Calculated properties

HSE06 + transition-state theory with r2SCAN prefactors run on single hydrogen atom at an oxygen vacancy site in amorphous In-Si-Zn oxide, cation ratio In:Si:Zn = 3:1:2, site mean (remark: a learned potential made the glass; not checked against measurements) finished: log10 of the lowest-barrier hop's rate per second (charge +1, from H on metal to a hydroxyl, at 100 °C) = -0.1, log10 of the lowest-barrier hop's rate per second (charge +1, from H on metal to a hydroxyl, at 250 °C) = 3.7, log10 of the lowest-barrier hop's rate per second (charge +1, from H on metal to a hydroxyl, at 400 °C) = 5.9
HSE06 run on h-BN (space group P63/mmc), B on N's site, at the measured lattice, charge +1, spin 1/2, about C1 symmetry, nucleus: B with 2 N at 1.41 to 1.44 Å and 1 B at 1.71 Å, 1.71 Å from the atom with the most spin (remark: the state is in doubt; in a test radical the isotropic part was over 25% off the all-electron value) finished: principal ¹¹B hyperfine value (smallest in size) = 64.7 MHz, principal ¹¹B hyperfine value (middle in size) = 65.5 MHz, principal ¹¹B hyperfine value (largest in size) = 104 MHz, core-polarization part of the isotropic ¹¹B hyperfine coupling = -12.7 MHz
B2GP-PLYP-D3(BJ)//ωB97X-D3(BJ) run on the gas-phase ion-pair formation e⁻ + Nb(tBu)F4 → Nb(tBu)F3⁺ + F⁻ + e⁻ (remark: not checked against measurements) finished: thermochemical threshold energy at 0 K = 8.92 eV
ωB97X-D3(BJ) run on gas-phase protonolysis TS for Sn(CH3)4 + HBr → Sn(CH3)3Br + CH4, S = 0 pathway finished: H-C distance (forming bond) = 1.39 Å, H-C Mayer bond order (forming bond) = 0.38